Calculated properties

amorphous GeS2, reaction Ge-S + HF → Ge-F + H-S of one molecule with one Ge-S bond, at one 2.25 Å bond picked for a low transition state, with the attacked Ge bonded to 4 S, and the leaving S to 2 Ge at an angle of 104° to the bond by r²SCAN+rVV10 (remark: a learned potential made the glass; other bonds change too; includes a lasting rearrangement of the glass) → zero-point correction to the energy of the molecule beside the bond before it reacts (relative to the free gas and the empty glass) 0.04 eV, zero-point correction to the reaction energy (from the free gas and the empty glass) 0.03 eV
H/Si$_{0.5}$Ge$_{0.5}$(100)-(2×1) (1 H per dimer atom) + HCl (1.6 nm⁻²), recoil ejection of Cl from the surface, Cl recoil perpendicular to and away from the surface, outermost site, 1 Cl–Si surface bond, cell area 1.22 nm², 0 K by r²SCAN molecular dynamics (remark: not checked against measurements; from the kinematics of one elastic head-on hit from behind, so not a sputtering threshold) → minimum He ion energy to give the threshold recoil 13.2 eV, minimum Ne ion energy to give the threshold recoil 5.22 eV, minimum Ar ion energy to give the threshold recoil 4.85 eV, minimum Kr ion energy to give the threshold recoil 5.78 eV, minimum Xe ion energy to give the threshold recoil 7.21 eV, minimum electron energy to give the threshold recoil 72.8 keV
N solute at the Σ9 (221)[1$\bar{1}$0] STGB in bcc Mo, interstitial, 1.12 solute atoms/nm² by r2SCAN → shortest N-Mo distance 2.02 Å, Bader charge of the N solute -1.44 e, expansion normal to the boundary, relative to the clean one 0.05 Å
atom of nitrogen bound to the Si termination of HfSi(210) (axes chosen so that b < c < a) by rev-vdW-DF2 → net Bader charge on the adsorbate -1.80 e, work function change on adsorption (one adsorbate per 1.07 nm²) 0.17 eV, highest harmonic wavenumber of the adsorbate 557 cm-1
an adlayer of Cp on Al/Ni-terminated NiAl(110), 1.64 nm² cell by optB88-vdW//rev-vdW-DF2 (remark: not checked against measurements; lies above a mixture of thinner and denser layers in rev-vdW-DF2) → mean formation energy per adsorbate (3.7 per nm², against CH4(g) and H2(g)) 5.71 eV
bare Cu(111) versus amorphous Al2O3 with 7.2 F per nm², initial uptake of HfCl4 with no inhibitor, precursor partial pressure 10 Pa by transition-state theory on optB88-vdW//r²SCAN+rVV10 (no better than guessing on published processes) (remark: r2SCAN+rVV10 missed its lab check on sticking probabilities; first steps on ideal surfaces, not a film's selectivity; one patch of a glass that a learned potential made; the limits are for a further step that takes 1 s or no time; the slab has a lower form; this approach missed its lab check on selectivity) → lower limit of log10 of the uptake rate on Cu(111) over that on fluorinated Al2O3 (150 °C) -8.0, lower limit of log10 of the uptake rate on Cu(111) over that on fluorinated Al2O3 (250 °C) -9.6, lower limit of log10 of the uptake rate on Cu(111) over that on fluorinated Al2O3 (350 °C) -10.6, upper limit of log10 of the uptake rate on Cu(111) over that on fluorinated Al2O3 (150 °C) 0.1, upper limit of log10 of the uptake rate on Cu(111) over that on fluorinated Al2O3 (250 °C) 2.8, upper limit of log10 of the uptake rate on Cu(111) over that on fluorinated Al2O3 (350 °C) 5.2
gaseous GaO, name: gallium monoxide by ωB97M-V//ωB97X-D3(BJ) → change in the cation's energy on relaxing from the neutral's geometry -0.23 eV, change in the anion's energy on relaxing from the neutral's geometry 0.00 eV
c-Si, lattice vacancy (v$_{Si}$), total spin moment of 0 μB in the 0 charge state and 1 μB in the -1 charge state by DD-r²SCAN (remark: the spin is unsure; a lower electronic state was found; from an extrapolated curve; such barriers missed their lab check, and real ones can be far lower) → classical capture barrier from the configuration-coordinate curves (electron capture at charge 0) 0.06 eV
bare rutile-phase SnO$_{2}$(110) slab, ligand transfer O* + CCl4 → O-CCl3* + Cl*, which hands Cl to a top Sn atom (originally bonded to 5 O), 1.29 nm² surface cell by rev-vdW-DF2//r²SCAN+rVV10 (remark: not checked against measurements; sensitive to the slab's thickness; the saddle covers only part of the step; the saddle may be that of another motion) → activation barrier (from the adsorbed state) 0.50 eV, transition-state energy (relative to the separated reactants) -0.21 eV, overall barrier (largest rise from any state to a later one) 0.50 eV
V_O near the m-HfO$_{2}$(001)/a-SiO$_{2}$ interface, 0.6 Å into the amorphous SiO2 from interface 1, total charge +1, reaction: H in the O vacancy → the vacancy + H on a nearby anion by r2SCAN (remark: one path at one site in one model; only H's modes are counted, with one too many at the saddle; not checked against measurements) → zero-point correction to the forward barrier (with hydrogen) -0.053 eV, zero-point correction to the forward barrier (with deuterium) -0.038 eV, zero-point correction to the reverse barrier (with hydrogen) -0.121 eV, zero-point correction to the reverse barrier (with deuterium) -0.086 eV, zero-point correction to the reaction energy (with hydrogen) 0.068 eV, zero-point correction to the reaction energy (with deuterium) 0.048 eV
transition state of the gas-phase reaction MoOCl4 + Si(OOH)(OSiH3)3 → Mo(OOSi(OSiH3)3)(OH)Cl4, singlet path; second reactant: a molecular model of a hydroperoxide; surface modeled: silica by ωB97X-D3(BJ) (remark: another of the model's groups binds in the highest saddle, which may lie too low) → magnitude of the imaginary frequency 1443 cm-1, Mo-O distance (additional bond between the two reactants) 2.18 Å, Mo-O Mayer bond order (additional bond between the two reactants) 0.36, total Hirshfeld charge on the first reactant's atoms -0.06 e
Cu cluster with 2 atoms on θ-TaN(0001), the next N sites being fully occupied by NH, most stable configuration found, no reaction with the surface by r²SCAN+rVV10 (remark: this method missed its lab check; the program warned about an electronic state; the slab's magnetism may be an artefact; an idealized termination) → binding energy per atom against isolated adatoms (positive if bound) 0.00 eV, energy to detach one atom as an isolated adatom 0.00 eV, energy per atom relative to the bulk metal 2.15 eV, binding energy per atom against free atoms (positive if bound) 1.99 eV